Simulation summary

1. Sc2HfIr2 in P-3m1, +2.25% uniaxial strain along [11-20], other dimensions held: HSE06 (remark: without LO-TO splitting) highest-frequency Γ mode without LO–TO splitting 254 cm⁻¹